r²SCAN+rVV10 gives Bi:Hf₀.₅Zr₀.₅O₂ in the non-polar Pbcn phase, with Bi on 12.5% of cation sites and compensating V_O on 3.12% of O sites (stress-free, one quasi-random Hf14Zr14Bi4O62 cell) a mean Bader charge of Bi of 1.98 e, a mean Bader charge of Hf of 2.73 e, a mean Bader charge of Zr of 2.69 e and a mean Bader charge of O of -1.35 e. r²SCAN+rVV10 predicts that HfO₂ (polar orthorhombic Pca2₁) doped with Bi on 12.5% of the cation sublattice and charge-balanced by vacancies on 3.12% of O sites (stress-free, one quasi-random Hf28Bi4O62 cell) has a mean Bader charge of Bi of 1.97 e, a mean Bader charge of Hf of 2.72 e and a mean Bader charge of O of -1.36 e.